formula	symmetry	case	method	remark	CBM depth below vacuum [eV]	measured
ilmenite-type zinc metasilicate	-	(11-20) facet, 9.5 Å thin film	optB88-vdW	-	4.09	-
Hf3Zr2Se10 (hafnium zirconium selenide)	-	Hf_Zr⁰ center in a sheet, 30-atom supercell	HSE06	-	4.90	-
orthorhombic Zn2HgSSe2	Imm2	(0 1 0) facet, 4.0 Å thin film	HSE06	-	3.48	-
InSbSSe2	-	freestanding sheet	SCAN+rVV10	doubtful	4.54	-
NaCl (sodium chloride)	-	(0 0 1) facet, 14.0 Å thin film	PBEsol+D3(BJ)	-	1.55	NaCl (Fm-3m): electron affinity 0.5 eV
RbCaSb (rubidium calcium antimonide)	-	(100) slab, ca. 11 Å thick, outermost calcium exchanged for magnesium	HSE06	-	2.54	-
rhombohedral HfPt2S6 (hafnium platinum sulfide)	R-3	freestanding sheet, number of layers: 1	LDA	-	4.88	-
monoclinic RbSbO2	C2/c	(0 0 1) facet, 4.7 Å thin film	PBEsol	-	2.02	-
SrTcO3	C2/m	(100) surface, 6.1 Å film	r2SCAN+D3(BJ)-ATM	-	2.47	-
monoclinic AgH3NBr	P21/m	(0 1 0) facet, 5.9 Å thin film	PBEsol	-	2.57	-
tetragonal Zn2GeTe4	I-42m	(1 0 1) facet, 21.3 Å thin film	HSE06	-	4.14	-
Cd4HgO5	C2/m	(100) surface, 4.8 Å film	LDA	-	4.87	-
Na2Li2HfO4	C2/m	(001) surface, 6.1 Å film	PBEsol	doubtful: two programs disagree under PBEsol	1.16	-
tetragonal HgAg2GeSe4	I-42m	(1 0 0) facet, 11.8 Å thin film	r²SCAN	-	5.10	-
KGeVCl6	P312	(11-20) surface, 6.5 Å film	r²SCAN	-	4.71	-
tetragonal RbAlO2 (rubidium aluminate)	I-42d	(1 1 0) facet, 11.9 Å thin film	WC	-	1.34	-
trigonal MgZn2N2 (magnesium zinc nitride)	P-3m1	(11-20) facet, 8.3 Å thin film	WC	-	4.35	-
orthorhombic PdGeS3	Cmc21	freestanding sheet, number of layers: 1	rev-vdW-DF2	-	4.96	-
rhombohedral SrPdF6 (strontium palladium fluoride)	R-3m	(11-20) facet, 7.3 Å thin film	HSE06	-	5.81	-
trigonal Ba2SrS3 (barium strontium sulfide)	P-3m1	(10-10) facet, 15.2 Å thin film	HSEsol	-	2.07	-
monoclinic ZnCa2NAs	P21/m	(1 0 0) facet, 19.0 Å thin film	SOGGA	-	1.77	-
Hg2ZnSTe2	P3m1	(11-20) surface, 8.7 Å film	r²SCAN	-	4.25	-
rhombohedral AgCl (silver chloride)	R3m	(11-20) facet, 6.3 Å thin film	HSE06	-	4.25	AgCl (Fm-3m): electron affinity 3 eV
hexagonal RbZnP (rubidium zinc phosphide)	P-6m2	(11-20) facet, 8.1 Å thin film	PBEsol	-	2.15	-